Simulation summary

According to HSE06 hybrid DFT, delafossite SmCuO2 has a density of 6.18 g/cm³ and an energy above competing phases of -16 meV/atom.
According to r2SCAN meta-GGA, rock-salt YS [Fm-3m] has a density of 4.76 g/cm³, an energy above competing phases of -26 meV/atom, a cohesive energy of 5.79 eV/atom and a states at Fermi level of 0.45 per eV per atom. Experiment gives it a density of 4.95 g/cm³ (cubic, theoretical density).
According to r2SCAN meta-GGA, CrB-type LaGa has a density of 6.18 g/cm³, an energy above competing phases of -13 meV/atom, a cohesive energy of 4.08 eV/atom and a states at Fermi level of 0.65 per eV per atom.
At the r2SCAN meta-GGA level, ZrNiAu [I4mm, #107] shows a density of 11.61 g/cm³, an energy above competing phases of 39 meV/atom, a cohesive energy of 5.09 eV/atom and a states at Fermi level of 0.39 per eV per atom.
According to r2SCAN meta-GGA, Cu3Ga2(SeO3)6 [P21/c] has a density of 4.77 g/cm³, an energy above competing phases of -4 meV/atom and a cohesive energy of 3.90 eV/atom.
At the r2SCAN meta-GGA level, AgMgF3 [R-3c, #167] shows a density of 5.27 g/cm³, an energy above competing phases of -11 meV/atom and a cohesive energy of 4.22 eV/atom.
At the DFT (PBEsol) level, ZrW2 [Fd-3m, #227] shows a density of 13.99 g/cm³, an energy above competing phases of -134 meV/atom and a states at Fermi level of 0.43 per eV per atom. Experimentally, it has a density of 14.31 g/cm³ (Cu2Mg type).
According to r2SCAN+rVV10, Na2Gd2Sb2Se9 [C2/m, #12] has a density of 5.62 g/cm³, an energy above competing phases of 4 meV/atom and a cohesive energy of 3.85 eV/atom.
According to r2SCAN meta-GGA, Mg4Ti5OsO16 [P1, #1] has a density of 4.54 g/cm³, an energy above competing phases of 72 meV/atom and a cohesive energy of 6.15 eV/atom.
At the r2SCAN meta-GGA level, UFe2Si2 [I4/mmm, #139] (without spin polarization) shows a density of 9.52 g/cm³, a cohesive energy of 5.17 eV/atom and a states at Fermi level of 0.415 per eV per atom.
According to r2SCAN+rVV10, AgMg2InS4 [Cm, #8] has a density of 3.56 g/cm³, an energy above competing phases of 51 meV/atom and a cohesive energy of 3.79 eV/atom.
According to DFT (PBEsol), TiNbFe4 [P-3m1] has a density of 8.30 g/cm³, an energy above competing phases of 3 meV/atom and a states at Fermi level of 1.27 per eV per atom.